{"compound": "Bi2Pd2HfMg", "space_group": "No. 122", "method": "HSE06+SOC", "intrinsic Seebeck coefficient at room temperature with DOS scattering [μV/K]": 32, "intrinsic Seebeck coefficient at 600 K with DOS scattering [μV/K]": 31, "intrinsic Seebeck coefficient at 900 K with DOS scattering [μV/K]": 39}
{"compound": "AlBaSi5O2N7", "space_group": "No. 1", "system": "absolute temperature 300 K", "method": "DFT-r2SCAN", "50% quantile of the κ_L-weighted phonon frequency distribution [cm⁻¹]": 197, "90% quantile of the κ_L-weighted phonon frequency distribution [cm⁻¹]": 439}
{"compound": "SnMnCs2Te4", "space_group": "No. 70", "method": "r²SCAN+rVV10", "rms displacement u_rms of Cs along [100] at T = 298 K [Å]": 0.195, "root-mean-square displacement of cesium atoms along b at 298 K [Å]": 0.211, "Cs c-axis RMS displacement at 298 K [Å]": 0.174, "rms displacement u_rms of Mn along [100] at T = 298 K [Å]": 0.136, "root-mean-square displacement of manganese atoms along b at 298 K [Å]": 0.183, "Mn c-axis RMS displacement at 298 K [Å]": 0.185}
{"compound": "AgCu4Yb", "space_group": "No. 216", "method": "DFT-r2SCAN", "DOS at E_F with SOC [per eV per atom]": 1.09}